Simulation summary

Calculations on the lithium-strontium pair (Li_{i}–Sr_{Hf}) in monoclinic hafnium(IV) oxide (P21/c, monoclinic) (q = 0, S = 1/2, approximately C1 symmetry) with DFT-HSE06 (remark: this charge is never the stable one) yield a net spin on all the Hf atoms of -0.03 electrons, a net spin on all the Li atoms of 0.00 electrons, a net spin on all the O atoms of 1.02 electrons and a net spin on all the Sr atoms of 0.01 electrons. Calculations on the vacancy-yttrium pair (V_{O}–Y_{Zr}) in ordered Hf0.5Zr0.5O2 (Pc, monoclinic) (polar orthorhombic polymorph, (001) planes occupied alternately by hafnium and zirconium, net charge 0, electron spin 1/2, at the oxygen position averaging 2.11 Å from 1 Hf and 2 Zr, symmetry close to C1) with r2SCAN on HSE06 geometries yield a net spin on all the Hf atoms of 0.26 electrons, a net spin on all the O atoms of 0.35 electrons, a net spin on all the Y atoms of 0.20 electrons and a net spin on all the Zr atoms of 0.19 electrons. With PBEsol on HSE06 geometries, we obtain for Ni on Hf's site in HfSiO4 (I41/amd) (charge -1, spin 3/2, about Cs symmetry) a net spin on all the Hf atoms of 0.01 electrons, a net spin on all the Ni atoms of 1.95 electrons, a net spin on all the O atoms of 1.01 electrons and a net spin on all the Si atoms of 0.03 electrons.